Simulation summary

DFT-PBEsol run on 4H-zinc sulphide, neutral S vacancy (site 2 of 2), calculated in a cell of 32 atoms finished: mean outward shift of the defect site's first shell of neighbours = -0.207 Å, largest shift of a host atom = 0.551 Å